First-principles data

compound & space group & system & method & remark & formation enthalpy [eV] \\
\hline
rhombohedral CsCrTe$_2$ & No. 160 & neutral point defect $\mathrm{V_{Cs}}$, 28-atom cell, μ$_i$ = μ$_i$(pure element) & r2SCAN & - & 1.74 \\
orthorhombic ordered CdSe$_{0.75}$Te$_{0.25}$ & No. 38 & neutral point defect $\mathrm{Se_{i}}$, 32-atom cell, μ$_i$ = μ$_i$(pure element) & PBEsol+D3 & doubtful: it includes the strain energy of another functional's geometry & 0.85 \\
cubic Pa$_3$P$_4$ & No. 220 & neutral point defect $\mathrm{V_{Pa}}$, Pa-rich limit, 28-atom supercell & r²SCAN-L & doubtful: it includes the strain energy of another functional's geometry & 3.68 \\
tetragonal Ni$_9$AlGe$_2$ & No. 123 & neutral point defect $\mathrm{Al_{Ge}}$, 48-atom cell, μ$_i$ = μ$_i$(pure element) & r²SCAN+rVV10 & doubtful: it includes the strain energy of another functional's geometry & -0.59 \\